First-principles data

formula, system, method, remark, per-cell infrared absorption intensity for light polarized normal to the surface [km/mol]
α-cristobalite SiO₂(101) with a single-silanol density of 4.9 nm⁻², "band of the rock of CH3 bonded to N (mixed with the antisymmetric deformation of CH3 bonded to N; the higher in wavenumber of 2 such; 3 modes per cell) at the reacting site after the step Al-O-H* + Hf(NMe2)4 → Al-O-Hf(NMe2)3* + HNMe2 (earlier: AlMe3 monomer binds at O-H and loses Me as CH4, then H2O replaces the grafted group's Me with OH, releasing CH4 (twice)), 1.6 nm² surface cell", r2SCAN+rVV10, not checked against measurements; the product may have lower forms, 37
"Si(100)-(2×1), with one H on each dimer atom", "band of the symmetric Si-C stretch of CH3 bonded to Si (mixed with the bend of SiH bonded to three Si; one mode per cell) at the reacting site after the step Si-H* + SiMe3Cl → Si-SiMe3* + HCl, 1.2 nm² cell", rev-vdW-DF2, not checked against measurements; the product may have lower forms, 3.7
β-Si3N4(10-10) with 4.5 NH2 and 4.5 NH per nm², "band of the rock of CH3 bonded to Si (the highest in wavenumber of 3 such; 3 modes per cell) at the reacting site after the step N-H* + SiMe3(NMe2) → N-SiMe3* + HNMe2, 1.3 nm² cell", HSE06-D3(BJ), not checked against measurements; the product may have lower forms, 55
amorphous InGaZnO4 with 6.9 OH per nm², "band of the bend of OH bonded to two Zn (the lower in wavenumber of 2 such; one mode per cell) at the reacting site before the step O-SiH3* + H2O → O-SiH2(OH)* + H2 (earlier: SiH3(NiPr2) binds at O-H and loses NiPr2 as HNiPr2), 1.2 nm² cell", GGA-PBEsol, "not checked against measurements; one small patch, and a learned potential made the glass", 2.3
"hydroxylated monoclinic HfO2(-111), with 2.3 terminal OH and 2.3 bridging OH per nm²", "band of the C-H stretch of CH bonded to two C and Ru (5 modes per cell) at the reacting site after the step O-H* + RuCp2 → O-Ru(C5H5)* + CpH, 1.3 nm² cell", GGA-PBEsol, not checked against measurements; the product may have lower forms, 6.2